2L BN (parallel stacking, Ab Bc → Ab Ca sliding), under a normal load of 1 GPa, stacking sequence read from the bottom, uppercase = anion
functional: r2SCAN+rVV10
remark: this method missed its lab check
shear DW width (FK model): 6.03 nm

Si(100)-(2×1) with two F atoms per dimer, one at each end, C atom (in C5H13AlO; bonded to 3 H and Al; one of 2 alike) of reacted AlMe2(OiPr) (turned into C5H13AlFO (with F from the slab, on Si)), at a coverage of 0.85/nm²
functional: r2SCAN+rVV10
remark: other products may be lower
minimum bond distance r_min(C–H): 1.09 Å
longest C–H bond length: 1.10 Å
length of the C–Al bond: 1.95 Å
z coordinate relative to the highest non-hydrogen atom of the slab without adsorbate: 1.4 Å

ferroelectric Pca2_1 ZrO2(111) film sandwiched between Mo-terminated MoN(0001) electrodes under short-circuit conditions, single-domain slab with 6 cation planes, MoN in the NiAs structure strained to fit it, atomically abrupt interfaces, polarization measured from the cubic fluorite structure
functional: PBEsol with a finer k-mesh on r2SCAN+rVV10 geometries
remark: the same calculation in r2SCAN+rVV10 missed its lab check; includes any change in the interface's bonding
n-type SBH difference between polarization states (away from minus toward the electrode): 0.20 eV

aqueous Ta–O cleavage intermediate of TaO(OH)2-OTaO(OH)2 (cluster model for Ta2O5) with HBr as the attacking reagent, 3 further explicit waters, etchant at 1 mol/L, its parts already together, a path on which the metal first binds the new group; at this point: with the bond whole and a new group other than water on the metal
functional: B3LYP-D4/C-PCM
Ta–O(leaving group) distance: 2.125 Å
d(Ta–Br) of the new bond: 2.692 Å
angle between the newly bound group and the leaving group at the reaction center: 80 degrees